{"formula": "Pb2Mn2Ca", "sg": "I4/mmm", "case": "spins alternating (110) planes", "xc": "DFT (LDA)", "remark": "doubtful: it includes the strain energy of another functional's geometry", "E − E_FM (FM-initialized reference) [meV per Mn atom]": -36.98}